First-principles data

According to transition-state theory on r²SCAN+rVV10, the reaction H2S → SH* + H* (dissociative adsorption) on bare InAs film surface, (110) orientation (in-plane supercell area 1.57 nm²) (remark: this method missed its lab check on barriers) has a log10(k/s⁻¹) from the adsorbed state at 300 °C of 4.8 and a log10(k/s⁻¹) from the adsorbed state at 400 °C of 6.0. At the ωB97M-V//ωB97X-D3(BJ) level, the gas-phase dissociation Mn(iPr-amd)2⁺ → Mn(iPr-amd)⁺ + iPr-amd (iPr-amd: N,N'-diisopropylacetamidinato) (remark: not checked against measurements) shows a dissociation energy D_0 of 3.78 eV. According to RPBE//rev-vdW-DF2, SiH3CH3 on the Si-terminated RhSi(011) surface (MnP type, axes b < a < c) with a precoverage of 8.8 Cl per nm² (slab cell with a surface area of 1.58 nm²) (remark: the same calculation in rev-vdW-DF2 missed its lab check on clean surfaces; a pose with a barely broken bond is lower; an adsorbed state may be short-lived; it binds differently on the clean surface) has a change in adsorption energy relative to the clean surface (positive = weaker binding) of -0.03 eV. At the r²SCAN with HSE06 band edges level, Zr on Si's site in Si2CN4 (Aea2) (remark: may be too deep; the carriers may be the host's own; a charge may not be stable) shows a no-phonon line energy for hole trapping by the defect in charge state -2 of 4.59 eV, a Franck–Condon shift for hole capture at charge -2 of 1.56 eV and an emission FWHM at 300 K for hole capture in charge state -2 of 0.86 eV. At the LAK on r²SCAN geometries level, a Ga atom (bonded to 4 O; 3.40 Å from the defect) at an O vacancy holding one H (charge -1; as H on metal; the missing O was bonded to 1 In, 1 Ga and 2 Zn; nearest metals Zn at 1.3 Å, Ga at 1.9 Å, Zn at 1.9 Å, In at 2.6 Å and Ga at 3.2 Å) in amorphous InGaZnO4 cooled from the melt at 3 K/ps (remark: such values missed their lab check; a learned potential made the glass; it may ionize in a larger cell; metals trap two of the electrons, and in HSE06 such forms are almost never as stable as charge +1) shows a ⁷¹Ga quadrupolar coupling constant C_Q of 10.6 MHz. According to RPBE//r²SCAN+rVV10, the reaction N(surface) + 3 HF(g) → 3 F(surface) + NH3(g) on β-Si3N4(0001) with 6.0 F and 6.0 NH per nm², after replacing 1.3 N per nm² by 3 F each (1.50 nm² cell) (remark: not checked against measurements; a rebuilt layer, which a real surface needn't reach) has a mean ΔE_rxn from zero up to this coverage of -2.11 eV and a mean energy of reaction for raising the coverage from 0.7 per nm² to this value of -2.11 eV. At the TASK level, an O vacancy with added N near the interface of amorphous Al2O3 on amorphous In3GaZn2O8 (6.7 Å into the amorphous In3GaZn2O8 from interface 2) (remark: one site in one model; one charge is only metastable; the glass itself may hold the carrier; includes a wider rearrangement of the stack; an unsure charge correction; its depth differs with its charge; the same calculation in HSE06 missed its lab check) shows a +5/+4 trap level above the valence band edge of amorphous In3GaZn2O8 of -0.06 eV. At the DFT (r2SCAN) level, the Al_Ru + B_i defect complex in ruthenium metal (P6_3/mmc) (separated by 3.56 Å, 2 host atoms adjacent to both, 6 Ru around B, 96-site supercell) shows a d_min(B-Ru) of 2.00 angstrom. At the binary-encounter-Bethe (BEB) theory on Hartree-Fock orbitals with an ωB97M-V threshold level, gaseous Ga(OH2) (name: aquagallium) (remark: this method missed its lab check) shows a maximum of the total ionization cross section σ_ion(E) for electron collisions of 7.07 Å². According to hybrid DFT (HSE06), arsenic on the tellurium site (As_Te) in zinc-blende cadmium telluride (F-43m) (lowest-energy structure taken separately for each charge) (remark: not checked against measurements) has a relaxation volume of the defect with charge -1, electron chemical potential at the VBM of -15.7 Å^3, a relaxation volume at charge -1, Fermi level at the bottom of the conduction band of -29.5 Å^3, a ∂E^f/∂ε_biax, (001) plane, tensile ε > 0, q = -1, E_F = VBM of 27 meV/% and a ∂E_form/∂ε for [110] uniaxial loading with free lateral relaxation, tensile strain positive, charge -1, Fermi energy at the VBM of 13 meV/%. At the HISS level, O-vacancy defect near the interface of an amorphous La2O3 film on amorphous HfO2 (5.2 Å from interface 2 in a-HfO2, coordinated by 3 Hf) (remark: one site in one model; the glass itself may hold the carrier; the same calculation in HSE06 missed its lab check) shows a -1/-2 trap level above the valence band edge of amorphous La2O3 of 4.88 eV. At the r²SCAN on HSE06 geometries level, a rhodium interstitial defect (Rh_i) in alpha-aluminum oxide (R-3c) (charge +1, spin 1, about S6 symmetry, nucleus: O with 4 Al at 1.88 to 2.09 Å and 1 Rh at 2.15 Å, 2.15 Å from the atom with the most spin, mean of 6 alike) (remark: in a test radical the isotropic part was over 25% off the all-electron value) shows a ¹⁷O A_iso of -36.0 MHz and a ¹⁷O dipolar hyperfine coupling T (A∥ = a_iso + 2T) of -7.99 MHz.